Simulation summary

isolated system of one neutral yttrium atom and one neutral tungsten atom, lowest state found, referenced to the free atoms | scalar-relativistic PBE0 (remark: not checked against measurements; lacks spin-orbit coupling, which matters here) | pair potential V(r) at r = 1.8 Å: 2.275 eV | pair potential V(r) at r = 2 Å: -0.799 eV | pair potential V(r) at r = 2.2 Å: -1.667 eV
isolated system of one neutral nickel atom and one neutral germanium atom, lowest state found, referenced to the free atoms | scalar-relativistic ωB97M-V (remark: not checked against measurements) | pair potential V(r) at r = 0.25 Å: 9273.4 eV | pair potential V(r) at r = 0.3 Å: 6059.8 eV | pair potential V(r) at r = 0.35 Å: 4101.2 eV | pair potential V(r) at r = 0.4 Å: 2760.9 eV | pair potential V(r) at r = 0.45 Å: 1920.0 eV | pair potential V(r) at r = 0.5 Å: 1382.1 eV
isolated neutral Cu–Cu diatomic system, lowest state found, referenced to the free atoms | scalar-relativistic CCSD(T) (remark: not checked against measurements) | pair potential V(r) at r = 1.8 Å: -0.589 eV | pair potential V(r) at r = 2 Å: -1.766 eV
isolated system of one neutral calcium atom and one neutral strontium atom, lowest state found, referenced to the free atoms | scalar-relativistic PBE0 (remark: not checked against measurements) | pair potential V(r) at r = 3.25 Å: 0.600 eV | pair potential V(r) at r = 3.5 Å: 0.207 eV | pair potential V(r) at r = 3.75 Å: -0.026 eV | pair potential V(r) at r = 4 Å: -0.142 eV
an isolated pair of neutral H and Zn atoms, lowest electronic state found, relative to the separate atoms | scalar-relativistic LDA (remark: not checked against measurements) | pair potential V(r) at r = 0.6 Å: 36.04 eV | pair potential V(r) at r = 0.7 Å: 21.15 eV | pair potential V(r) at r = 0.8 Å: 12.35 eV | pair potential V(r) at r = 0.9 Å: 6.922 eV | pair potential V(r) at r = 1 Å: 3.535 eV | pair potential V(r) at r = 1.1 Å: 1.432 eV
isolated system of one neutral xenon atom and one neutral platinum atom, lowest state found, referenced to the free atoms | scalar-relativistic CCSD(T) (remark: not checked against measurements; lacks spin-orbit coupling, which matters here) | pair potential V(r) at r = 1.2 Å: 141.4 eV | pair potential V(r) at r = 1.3 Å: 90.42 eV | pair potential V(r) at r = 1.4 Å: 57.86 eV | pair potential V(r) at r = 1.5 Å: 36.85 eV | pair potential V(r) at r = 1.6 Å: 23.16 eV | pair potential V(r) at r = 1.8 Å: 8.378 eV
isolated system of one neutral tellurium atom and one neutral hafnium atom, lowest state found, referenced to the free atoms | scalar-relativistic LDA (remark: not checked against measurements) | pair potential V(r) at r = 0.9 Å: 444.7 eV | pair potential V(r) at r = 1 Å: 283.6 eV
isolated system of one neutral beryllium atom and one neutral xenon atom, lowest state found, referenced to the free atoms | scalar-relativistic LDA (remark: not checked against measurements) | pair potential V(r) at r = 0.9 Å: 83.54 eV | pair potential V(r) at r = 1 Å: 58.41 eV | pair potential V(r) at r = 1.1 Å: 41.07 eV | pair potential V(r) at r = 1.2 Å: 28.82 eV | pair potential V(r) at r = 1.3 Å: 20.17 eV | pair potential V(r) at r = 1.4 Å: 14.12 eV